Within r2SCAN+rVV10, a vacancy of W in free-standing monolayer 2H-WSe2 (remark: such values missed their lab check) is found to have a trap level E$_t$ − E$_v$ (+/0) of -0.03 eV, a trap depth E$_c$ − E$_t$ (+/0) of 1.73 eV, a (+1/0) charge transition level relative to the vacuum level of -5.37 eV, a trap level E$_t$ − E$_v$ (0/-) of 0.95 eV, a trap depth E$_c$ − E$_t$ (0/-) of 0.75 eV and a (0/-1) charge transition level relative to the vacuum level of -4.39 eV.

intralayer interstitial Si in free-standing monolayer MoTe$_2$ (2H phase) was studied in HSE (remark: such values missed their lab check), where its trap level E$_t$ − E$_v$ (+/0) equals -0.14 eV, its trap depth E$_c$ − E$_t$ (+/0) equals 1.71 eV and its (+1/0) charge transition level relative to the vacuum level equals -5.36 eV.

A cobalt interstitial in indium(III) phosphide was studied in r2SCAN+rVV10 with HSE06 band edges (remark: a lower state may be missing; less sure for a partly filled d or f shell; a charge may not be stable), where its trap level E$_t$ − E$_v$ (2+/+) equals 0.24 eV and its trap depth E$_c$ − E$_t$ (2+/+) equals 1.18 eV.

substitutional NH$_2$ on the S site in a freestanding 2H-MoS$_2$ monolayer was studied in rev-vdW-DF2 (remark: such values missed their lab check), where its trap level E$_t$ − E$_v$ (+/0) equals 0.69 eV, its trap depth E$_c$ − E$_t$ (+/0) equals 1.04 eV, its (+1/0) charge transition level relative to the vacuum level equals -5.47 eV, its trap level E$_t$ − E$_v$ (0/-) equals 1.71 eV, its trap depth E$_c$ − E$_t$ (0/-) equals 0.02 eV and its (0/-1) charge transition level relative to the vacuum level equals -4.45 eV.

Within r²SCAN, Be on C's site in 4H-SiC in P63mc (on the quasi-cubic site of C, net spin 0 μB at charge +2 and 1 μB at charge +1, in a metastable form at charge +1) (remark: it has rearranged away from the named sites; one charge is never the lowest (negative U); this method missed its lab check) is found to have a trap level E$_t$ − E$_v$ (2+/+) of 1.01 eV and a trap depth E$_c$ − E$_t$ (2+/+) of 1.60 eV.

substitutional CH$_3$ on the S site in a freestanding 2H-WS$_2$ monolayer was studied in rev-vdW-DF2 (remark: the same atoms are lower as another defect; such values missed their lab check), where its trap level E$_t$ − E$_v$ (+/0) equals 1.00 eV, its trap depth E$_c$ − E$_t$ (+/0) equals 0.87 eV, its (+1/0) charge transition level relative to the vacuum level equals -4.93 eV, its trap level E$_t$ − E$_v$ (0/-) equals 1.68 eV, its trap depth E$_c$ − E$_t$ (0/-) equals 0.18 eV and its (0/-1) charge transition level relative to the vacuum level equals -4.25 eV.

Zn on Al's site in CuAu-ordered GaAlAs2 in P-4m2 (an ordered alloy) was studied in HSE (remark: may be too deep; not checked against measurements), where its trap level E$_t$ − E$_v$ (0/-) equals 0.23 eV and its trap depth E$_c$ − E$_t$ (0/-) equals 1.62 eV.

Within r²SCAN, N on O's site next to interstitial Cu in monoclinic HfO2 in P21/c (in its lowest form at each charge) (remark: its two charges lie on unlike sites or axes; not checked against measurements) is found to have a trap level E$_t$ − E$_v$ (+/0) of 1.52 eV, a rate of change with pressure of E$_T$ − E$_V$ for the (+1/0) level of 3 meV/GPa and a shift per unit pressure of the (+1/0) trap depth measured from the conduction band edge, E$_C$ − E$_T$ of 2 meV/GPa.